PdRh₄Ti₅ [P4/mmm, tetragonal] was studied in PBEsol, where its min. optical phonon freq. at Γ (imag. as negative) equals 47.12 cm^-1. Within PBEsol, Pt2GeSi [Pmma] is found to have a min. optical phonon freq. at Γ (imag. as negative) of 56.88 cm^-1. Within PBEsol, CoIr₄ [I4/m, tetragonal] is found to have a min. optical phonon freq. at Γ (imag. as negative) of 137.5 cm^-1. Within PBEsol, Co₂YLa [Amm2, orthorhombic] is found to have a min. optical phonon freq. at Γ (imag. as negative) of 78.53 cm^-1. AuPd₆Sb₂ [C2/m, monoclinic] was studied in PBEsol, where its min. optical phonon freq. at Γ (imag. as negative) equals 25.44 cm^-1. CuV₅ [Cmmm, orthorhombic] was studied in PBEsol, where its min. optical phonon freq. at Γ (imag. as negative) equals 141.2 cm^-1. Within PET-MAD-S 1.6 (machine-learned potential), LuYS₃ [Cmcm, orthorhombic] is found to have a min. optical phonon freq. at Γ (imag. as negative) of 54.75 cm^-1. Rh₃V₂ [Immm, orthorhombic] was studied in PBEsol, where its min. optical phonon freq. at Γ (imag. as negative) equals 94.54 cm^-1. Within PBEsol, ZnCaPH [P6₃mc, hexagonal] is found to have a min. optical phonon freq. at Γ (imag. as negative) of 89.31 cm^-1. LaPt2Zn4 [P42/mnm] was studied in PBEsol, where its min. optical phonon freq. at Γ (imag. as negative) equals 53.00 cm^-1. Within MACE-MPA-0 (machine-learned potential), Mo2IrNiGe2 [P-4m2] is found to have a min. optical phonon freq. at Γ (imag. as negative) of 52.20 cm^-1. Within MACE-MPA-0 (machine-learned potential), BaPt2Al2 [P4/nmm] is found to have a min. optical phonon freq. at Γ (imag. as negative) of 46.47 cm^-1. Within PET-OMat-S (machine-learned potential), GaHf₂C [P6₃/mmc, hexagonal] is found to have a min. optical phonon freq. at Γ (imag. as negative) of 48.19 cm^-1. YScCS [R3m] was studied in MACE-MPA-0 (machine-learned potential), where its min. optical phonon freq. at Γ (imag. as negative) equals 160.8 cm^-1. PdCaSeO₆ [P312, trigonal] was studied in MACE-MPA-0 (machine-learned potential), where its min. optical phonon freq. at Γ (imag. as negative) equals 160.0 cm^-1. W2IrRh [I4/mmm] was studied in PET-OMat-S (machine-learned potential), where its min. optical phonon freq. at Γ (imag. as negative) equals 125.0 cm^-1. Within MACE-MPA-0 (machine-learned potential), Ga₂Zn₂Cu₇ [Imm2, orthorhombic] is found to have a min. optical phonon freq. at Γ (imag. as negative) of 12.73 cm^-1. CoPt4 [I4/m] was studied in PBEsol, where its min. optical phonon freq. at Γ (imag. as negative) equals 106.2 cm^-1. Bi₃Ca₂ [C2/m, monoclinic] was studied in PBEsol, where its min. optical phonon freq. at Γ (imag. as negative) equals 27.13 cm^-1. Pd₂Si [P4/nmm, tetragonal] was studied in PBEsol, where its min. optical phonon freq. at Γ (imag. as negative) equals 72.70 cm^-1. Within PBEsol, FeLa [R-3m, rhombohedral] is found to have a min. optical phonon freq. at Γ (imag. as negative) of 37.69 cm^-1. Within PBEsol, Ti2Zn5Si [Pbam] is found to have a min. optical phonon freq. at Γ (imag. as negative) of 85.34 cm^-1. IrK₂Br₆ [C2/m, monoclinic] was studied in SevenNet-0 (machine-learned potential), where its min. optical phonon freq. at Γ (imag. as negative) equals 11.73 cm^-1. Within MACE-MPA-0 (machine-learned potential), BaSrMgIn [F-43m] is found to have a min. optical phonon freq. at Γ (imag. as negative) of 66.29 cm^-1.